SnInYBr6 (#149), (11-20) surface plane, d_slab = 3.7 Å | HSE06 | ionization potential (IP): 6.52 eV
Cs4Cl3Br (#139), (100) surface plane, d_slab = 3.5 Å | PBEsol+D3 | ionization potential (IP): 5.28 eV
InGeS3, 2D sheet | mBEEF | ionization potential (IP): 6.10 eV
InGaAsSb (Cm), (010) surface, 6.5 Å film | r2SCAN | ionization potential (IP): 5.01 eV
Li2HCl (#166), (11-20) surface plane, d_slab = 5.0 Å | HSE06@PBE | ionization potential (IP): 5.87 eV
Ga5P3As2 (#8), (010) surface plane, d_slab = 5.9 Å | HSE06 | ionization potential (IP): 5.68 eV
AuHfN (#139), (100) surface plane, d_slab = 3.9 Å | r2SCAN | ionization potential (IP): 5.02 eV
RhCaSiN (#129), (100) surface plane, d_slab = 3.9 Å | r²SCAN+D3(BJ) | ionization potential (IP): 3.45 eV
NbRbCl6 (#166), (11-20) surface plane, d_slab = 19.2 Å | PBEsol (remark: doubtful: this method may have relaxed the cell to another structure than the given one) | ionization potential (IP): 7.32 eV
ScBi2S4Cl (C2/m), (010) surface, 7.8 Å film | vdW-DF-cx | ionization potential (IP): 6.14 eV
CdO (Pm-3n), (111) surface, 7.2 Å film | N12 | ionization potential (IP): 5.69 eV
MoW2S6 (#8), 2D sheet, 1-layer-thick film | r²SCAN+D3(BJ) | ionization potential (IP): 5.98 eV
Ag3MnF7, (010) film, about 11 Å thick (on the ordered crystal's own axes), with Na for the outermost Ag | vdW-DF2 | ionization potential (IP): 5.83 eV
TlCs2As (#38), (010) surface plane, d_slab = 5.6 Å | PBEsol | ionization potential (IP): 1.76 eV
SnSiGe2 (Imm2), (110) surface, 3.9 Å film, hydrogen-capped | LDA | ionization potential (IP): 5.78 eV
AlAg2BSe4 (#82), (100) surface plane, d_slab = 5.8 Å | HSE03 | ionization potential (IP): 6.31 eV
Pr2NBi (#129), (100) surface plane, d_slab = 4.6 Å | EV93 | ionization potential (IP): 2.52 eV
PtSiS (#29), (100) surface plane, d_slab = 11.5 Å | HSE06 | ionization potential (IP): 5.38 eV
BaPtTe (P63/mmc), (11-20) surface, 6.9 Å film | HSE12 | ionization potential (IP): 3.98 eV
Te2Se, neutral tellurium vacancy (3-fold site) in a sheet, periodic cell with 48 atoms | r2SCAN (remark: doubtful) | ionization potential (IP): 5.75 eV
KFrCl2 (#166), (11-20) surface plane, d_slab = 11.7 Å | r2SCAN | ionization potential (IP): 5.77 eV
PdN2O6 (P21/c), sheet, 2 layers | r²SCAN+rVV10 | ionization potential (IP): 7.24 eV
TaMoReS6, sheet | PBEsol | ionization potential (IP): 5.59 eV
HgCdTe2 (#122), (110) surface plane, d_slab = 6.9 Å | HISS | ionization potential (IP): 5.74 eV
PoGa2Se4 (#87), (100) surface plane, d_slab = 11.3 Å | HSE06 | ionization potential (IP): 6.24 eV
HgSnSe2 (#160), 2D sheet, 1-layer-thick film | MS2 (remark: doubtful) | ionization potential (IP): 4.72 eV
PtTeSe4, neutral selenium vacancy (next to 1 Pt and 2 Te) in a sheet, periodic cell with 36 atoms | HSE06 | ionization potential (IP): 5.49 eV
In2CdCu2Se5 (#8), (010) surface plane, d_slab = 4.1 Å | PBEsol | ionization potential (IP): 4.85 eV
GaIn3PSb3 (#160), (11-20) surface plane, d_slab = 11.1 Å | HISS | ionization potential (IP): 5.21 eV
AgBaSbSe3 (#11), (110) surface plane, d_slab = 11.3 Å | HISS+SOC | ionization potential (IP): 4.80 eV
ScSb5Se3Te6 (Cm), sheet, 1 layer | LDA (remark: doubtful) | ionization potential (IP): 5.38 eV
Tl3Na2Br5, thin (100)-oriented layer, ≈13-Å-thick layer with the outermost Tl substituted by Ag, indices in the ordered crystal's lattice basis | PBEsol | ionization potential (IP): 6.58 eV